First-principles data

- a shorted capacitor of wurtzite Al0.86B0.14N (0001) between Rh(111) electrodes, 8 cation planes thick, ordered alloy with zigzag chains of the rarer cation, fcc Rh strained to fit the film, abrupt single-domain model: PBEsol with a finer k-mesh on r2SCAN+rVV10 geometries (remark: the same calculation in HSE06 missed its lab check) electron barrier Φ_e at the interface with negative bound polarization charge 3.19 eV, Schottky barrier for electrons Φ_Bn (P toward the contact) 2.39 eV, p-type SBH (polarization away from the interface) 1.18 eV, hole Schottky barrier height with polarization pointing toward the interface 1.98 eV
- metal-ferroelectric-metal stack of (001)-oriented P4mm PbTiO3 and Ag(001) electrodes at zero bias, film 16 cation planes thick, bottom/top terminal layers TiO2/PbO, fcc Ag electrodes adopting the film's in-plane lattice parameter, abrupt, single-domain, polarization directed toward the upper interface: TASK on r2SCAN+rVV10 geometries (remark: the same calculation in HSE06 missed its lab check; the electrode is strained by up to 5.0%; sensitive to the k-mesh; a band edge is near the Fermi level in r2SCAN+rVV10, so carriers may spill into the film) electron barrier Φ_e at the interface with negative bound polarization charge 1.29 eV, Schottky barrier for electrons Φ_Bn (P toward the contact) 0.18 eV, p-type SBH (polarization away from the interface) 1.22 eV, hole Schottky barrier height with polarization pointing toward the interface 2.33 eV
- metal-ferroelectric-metal stack of (001)-oriented P4mm KNbO3 and V(001) electrodes at zero bias, 17 cation planes thick, ending in KO, bcc V strained to fit the film, started as one domain, polarity named as it started: spin-polarized r2SCAN+rVV10 on geometries relaxed without spin (remark: the same calculation in HSE06 missed its lab check; the electrode is strained by up to 5.8%; the film split into two opposed domains, so its polarization and field are only means; sensitive to the k-mesh; carriers spilled into the film in r2SCAN+rVV10, so barriers and fields reflect a pinned band edge, not the interface; rough, as the potential in the film isn't linear) electron barrier Φ_e at the interface with negative bound polarization charge -0.46 eV, Schottky barrier for electrons Φ_Bn (P toward the contact) -0.44 eV, p-type SBH (polarization away from the interface) 2.41 eV, hole Schottky barrier height with polarization pointing toward the interface 2.39 eV
- metal-ferroelectric-metal stack of (001)-oriented P4mm PbZr0.5Ti0.5O3 and Rh(001) electrodes at zero bias, 17 cation planes, PbO-terminated, ordered alloy, fcc Rh strained to the film, single domain: HSE06 band edges on the r2SCAN+rVV10 line-up (remark: this method missed its lab check; the electrode is strained by up to 6.0%; an interface reacted) electron barrier Φ_e at the interface with negative bound polarization charge 1.46 eV, Schottky barrier for electrons Φ_Bn (P toward the contact) 1.54 eV, p-type SBH (polarization away from the interface) 2.07 eV, hole Schottky barrier height with polarization pointing toward the interface 1.99 eV
- short-circuited RuAl(110)/Hf0.5Zr0.5O2(001)/RuAl(110) capacitor with a ferroelectric Pca2_1 film, 8 cation planes thick, ordered alloy, CsCl-type RuAl strained to fit the film, abrupt single-domain model, polarization counted from cubic fluorite, with 1 O added for each outermost cation at its top interface, polarized away from the top interface: LDA on r2SCAN+rVV10 geometries (remark: the same calculation in HSE06 missed its lab check; an electrode reconstructed) electron barrier Φ_e at the interface with negative bound polarization charge 1.38 eV, Schottky barrier for electrons Φ_Bn (P toward the contact) 1.44 eV, p-type SBH (polarization away from the interface) 2.62 eV, hole Schottky barrier height with polarization pointing toward the interface 2.56 eV
- orthorhombic (Pca2_1) ZrO2(001) ferroelectric capacitor with Re(0001) electrodes at zero bias, film thickness: 8 cation planes, electrodes: hcp Re strained to the film, interfaces: abrupt, single domain, P reference: cubic fluorite: RPBE on r2SCAN+rVV10 geometries (remark: the same calculation in HSE06 missed its lab check; the electrode is strained by up to 6.0%) electron barrier Φ_e at the interface with negative bound polarization charge 1.22 eV, Schottky barrier for electrons Φ_Bn (P toward the contact) 2.08 eV, p-type SBH (polarization away from the interface) 2.75 eV, hole Schottky barrier height with polarization pointing toward the interface 1.90 eV
- tetragonal P4mm KNbO3(001) slab between two TiN(001) contacts held at the same potential, 16 cation planes thick, ending in NbO2 below and KO above, rock-salt TiN strained to fit the film, started as one domain, polarized away from the top interface: PBEsol with a finer k-mesh on r2SCAN+rVV10 geometries (remark: the same calculation in HSE06 missed its lab check; the electrode is strained by up to 6.0%; sensitive to the k-mesh; carriers spilled into the film in r2SCAN+rVV10, so barriers and fields reflect a pinned band edge, not the interface) electron barrier Φ_e at the interface with negative bound polarization charge -0.32 eV, Schottky barrier for electrons Φ_Bn (P toward the contact) -0.25 eV, p-type SBH (polarization away from the interface) 1.87 eV, hole Schottky barrier height with polarization pointing toward the interface 1.80 eV
- ferroelectric Pca2_1 Hf0.5Zr0.5O2(001) film sandwiched between Ti-terminated TiN(111) electrodes under short-circuit conditions, film: 8 cation layers of ordered alloy, electrodes: rock-salt TiN strained to film, model: abrupt and single-domain, P reference: cubic fluorite, top interface: 1/2 N added per outermost cation, P direction: toward top: PBEsol on r2SCAN+rVV10 geometries (remark: the same calculation in HSE06 missed its lab check; a band edge is near the Fermi level in r2SCAN+rVV10, so carriers may spill into the film; electrons in the film probably pin an interface's barrier) Schottky barrier for electrons Φ_Bn (P toward the contact) 0.24 eV
- short-circuited CoAl/PbZr0.5Ti0.5O3/CoAl (001) heterostructure with Co-terminated CoAl and with PbZr0.5Ti0.5O3 in the tetragonal P4mm phase, 17 cation planes thick, ending in (Zr,Ti)O2, ordered alloy, CsCl-type CoAl strained to fit the film, abrupt single-domain model: RPBE on r2SCAN+rVV10 geometries (remark: the same calculation in HSE06 missed its lab check; sensitive to spin; a band edge is near the Fermi level in r2SCAN+rVV10, so carriers may spill into the film) electron barrier Φ_e at the interface with negative bound polarization charge 1.20 eV, Schottky barrier for electrons Φ_Bn (P toward the contact) 0.02 eV, p-type SBH (polarization away from the interface) 1.30 eV, hole Schottky barrier height with polarization pointing toward the interface 2.48 eV
- a shorted capacitor of tetragonal (P4mm) PbZr0.5Ti0.5O3 (001) between SrO-ended SrVO3(001) electrodes, 17 cation planes thick, ending in (Zr,Ti)O2, ordered alloy, cubic perovskite SrVO3 strained to fit the film, abrupt single-domain model: spin-polarized r2SCAN+rVV10 on geometries relaxed without spin (remark: the same calculation in HSE06 missed its lab check; sensitive to spin; carriers spilled into the film in r2SCAN+rVV10, so barriers and fields reflect a pinned band edge, not the interface) electron barrier Φ_e at the interface with negative bound polarization charge 1.77 eV, Schottky barrier for electrons Φ_Bn (P toward the contact) -0.34 eV, p-type SBH (polarization away from the interface) 1.07 eV, hole Schottky barrier height with polarization pointing toward the interface 3.18 eV
- orthorhombic (Pca2_1) Hf0.5Zr0.5O2(001) ferroelectric capacitor with Mo(110) electrodes at zero bias, 8 cation planes thick, ordered alloy, bcc Mo strained to fit the film, abrupt single-domain model, polarization counted from cubic fluorite, with Sr in place of all the outermost cations and 1 O removed for each outermost cation at its top interface, polarized away from the top interface: r2SCAN+rVV10 (remark: the same calculation in HSE06 missed its lab check) electron barrier Φ_e at the interface with negative bound polarization charge 2.23 eV, Schottky barrier for electrons Φ_Bn (P toward the contact) 1.51 eV, p-type SBH (polarization away from the interface) 2.38 eV, hole Schottky barrier height with polarization pointing toward the interface 3.10 eV
- shorted capacitor of polar (Pca21) Hf0.5Zr0.5O2 (001) on Ti-ended TiN(111) and under Ta(110), 8 cation planes thick, ordered alloy, rock-salt TiN and bcc Ta strained to fit the film, abrupt single-domain model, polarization counted from cubic fluorite, polarized away from the top interface: HSE06 band edges on the r2SCAN+rVV10 line-up (remark: this method missed its lab check; the film became distorted at an interface) electron barrier Φ_e at the interface with negative bound polarization charge 1.47 eV, Schottky barrier for electrons Φ_Bn (P toward the contact) 0.82 eV, p-type SBH (polarization away from the interface) 4.26 eV, hole Schottky barrier height with polarization pointing toward the interface 4.91 eV
- shorted capacitor of polar (Pca21) Hf0.5Zr0.5O2 (001) on Ti-ended TiN(111) and under Ta-ended TaN(111), 8 cation planes thick, ordered alloy, rock-salt TiN and rock-salt TaN strained to fit the film, abrupt single-domain model, polarization counted from cubic fluorite, polarized away from the top interface: PBEsol with a finer k-mesh on r2SCAN+rVV10 geometries (remark: the same calculation in HSE06 missed its lab check; an electrode reconstructed; the film became distorted at an interface) electron barrier Φ_e at the interface with negative bound polarization charge 0.83 eV, Schottky barrier for electrons Φ_Bn (P toward the contact) 0.27 eV, p-type SBH (polarization away from the interface) 3.18 eV, hole Schottky barrier height with polarization pointing toward the interface 3.74 eV
- short-circuited RhAl/PbZr0.5Ti0.5O3/RhAl (001) heterostructure with Rh-terminated RhAl and with PbZr0.5Ti0.5O3 in the tetragonal P4mm phase, 17 cation planes thick, ending in (Zr,Ti)O2, ordered alloy, CsCl-type RhAl strained to fit the film, abrupt single-domain model: PBEsol on r2SCAN+rVV10 geometries (remark: the same calculation in HSE06 missed its lab check; the electrode is strained by up to 5.2%; carriers spilled into the film in r2SCAN+rVV10, so barriers and fields reflect a pinned band edge, not the interface) electron barrier Φ_e at the interface with negative bound polarization charge 1.14 eV, Schottky barrier for electrons Φ_Bn (P toward the contact) -0.18 eV, p-type SBH (polarization away from the interface) 1.28 eV, hole Schottky barrier height with polarization pointing toward the interface 2.60 eV
- short-circuited NiAl/PbTiO3/NiAl (001) heterostructure with Ni-terminated NiAl and with PbTiO3 in the tetragonal P4mm phase, TiO2-terminated bottom, PbO-terminated top, 16 cation monolayers, CsCl-prototype NiAl electrodes strained to match the film, abrupt single-domain supercell, polarization pointing toward the bottom electrode: PBEsol on r2SCAN+rVV10 geometries (remark: the same calculation in HSE06 missed its lab check; carriers spilled into the film in r2SCAN+rVV10, so barriers and fields reflect a pinned band edge, not the interface) electron barrier Φ_e at the interface with negative bound polarization charge 0.76 eV, Schottky barrier for electrons Φ_Bn (P toward the contact) -0.44 eV, p-type SBH (polarization away from the interface) 0.85 eV, hole Schottky barrier height with polarization pointing toward the interface 2.06 eV
- orthorhombic (Pca2_1) ZrO2(001) ferroelectric capacitor with Mo(110) electrodes at zero bias, 8 cation planes thick, bcc Mo strained to fit the film, abrupt single-domain model, polarization counted from cubic fluorite, with 1 O removed for each outermost cation at its top interface, polarized away from the top interface: PBEsol with a finer k-mesh on r2SCAN+rVV10 geometries (remark: the same calculation in HSE06 missed its lab check) electron barrier Φ_e at the interface with negative bound polarization charge 1.01 eV, Schottky barrier for electrons Φ_Bn (P toward the contact) 1.19 eV, p-type SBH (polarization away from the interface) 2.84 eV, hole Schottky barrier height with polarization pointing toward the interface 2.66 eV